Calculated properties

With HISS, we obtain for the (10-10) surface of Ni5Al (P-62m) (3.7 Å film) a calculated band gap of 0.0 eV.
With HSE06, we obtain for Pd-site Ni in PdYCa2Sr (#10) (1 in every 6 substituted) a density of states within about 0.4 eV of the Fermi level of 0.726 states/eV per atom.
With r2SCAN, we obtain for LiCsSeO4(110) (#216) (11.5 Å slab) a surface energy of 0.3 J/m2.
Calculations on Ir-site Pt (site 2 of 3) in IrRu3 (#156) (16.7% Pt doping) with LDA (remark: doubtful: differences from other cells or methods may come from unequal k-meshes, smearings or other settings) yield a density of states within about 0.4 eV of the Fermi level of 0.887 states/eV per atom.